{"formula": "LaCuAl6", "sg": "P4/mmm", "xc": "r²SCAN", "bulk modulus B [GPa]": 83}
{"formula": "Ca2IrInN", "sg": "P4/mmm", "xc": "LDA", "volume per atom [Å^3/atom]": 18.6}
{"formula": "Ti2MoSn", "sg": "P4/mmm", "xc": "optB86b-vdW", "near-Fermi-level density of states (DOS, window half-width ≈ 0.2 eV) [states/eV per atom]": 0.622, "Fermi velocity averaged over the Fermi surface [10⁵ m/s]": 3.081}
{"formula": "MnRhPtIn", "sg": "F-43m", "xc": "rSCAN", "near-Fermi-level density of states (DOS, window half-width ≈ 0.2 eV) [states/eV per atom]": 0.309, "Fermi velocity averaged over the Fermi surface [10⁵ m/s]": 7.000, "spin polarization near the Fermi level [%]": 26.61, "maximum spin magnetic moment on a single atom [μ_B]": 4.069}
{"formula": "Sr3Sc2O6", "sg": "I4/mmm", "case": "-1.2% (001) biaxial strain", "xc": "SevenNet-l3i5 (machine-learned potential)", "E_strain [meV atom⁻¹]": 2.858, "average in-plane stress (tensile positive) [GPa]": -2.497}
{"formula": "CaLi2S2", "sg": "P-3m1", "xc": "rev-vdW-DF2", "lowest Γ-point phonon frequency excluding acoustic modes (imaginary reported as negative) [1/cm]": 172.0}
{"formula": "L12 TiAl3", "sg": "Pm-3m", "xc": "HSE06", "remark": "without LO-TO splitting", "highest phonon wavenumber at q = 0 (without LO–TO splitting) [1/cm]": 354}
{"formula": "Sc4TiVPd6", "sg": "C2/m", "xc": "rMS-RPBEl", "near-Fermi-level density of states (DOS, window half-width ≈ 0.4 eV) [states/eV per atom]": 0.743, "spin polarization near the Fermi level [%]": 5.40, "maximum spin magnetic moment on a single atom [μ_B]": 2.438}